Computed values

compound; space group; case; functional; remark; defect formation enthalpy ΔH_f [eV]
A15 Zr3Sn; Pm-3n; neutral Sn vacancy, Sn-rich; r²SCAN; ends as Zr on Sn's site beside a vacancy of Zr; 3.64
Bi₂MnTe₄; No. 166; neutral V_Bi center, Bi-rich; r²SCAN+rVV10; ends as Mn on Bi's site, 4.5 Å from a vacancy of Mn; 1.52
MgNi₄Cu; No. 216; neutral V_Mg center, Mg-rich; r²SCAN; ends as another defect, in which one Ni atom has moved into the empty site; 2.18
cubic BaSnO3; Pm-3m; neutral Sn vacancy, Sn-rich; r²SCAN; -; 10.37
ScTi₂N₂; No. 71; neutral V_Sc center, Sc-rich; r²SCAN; ends as Ti on Sc's site, 4.3 Å from a vacancy of Ti; 3.64
Ag₆SiO₄(SO₄); No. 141; neutral V_Si center, Si-rich; r²SCAN; ends as Ag on Si's site, 4.2 Å from a vacancy of Ag; 11.45
AgScP₂S₆; No. 163; neutral V_Sc center, Sc-rich; r²SCAN+rVV10; ends as Ag on Sc's site beside a vacancy of Ag; 7.32
YRu₂Ge₂; No. 139; neutral V_Ge center, Ge-rich; r²SCAN; -; 3.94
SrAuSi₃; No. 107; neutral V_Au center, Au-rich; r²SCAN; ends as Si on Au's site beside a vacancy of Si; 1.64